{"formula": "NbWS4", "sg": "P2/m", "xc": "GFN1-xTB (tight binding)", "remark": "doubtful: it includes the strain energy of another functional's geometry", "energy of mixing from NbS2 and WS2 in the R-3m structure [meV/atom]": -45.66}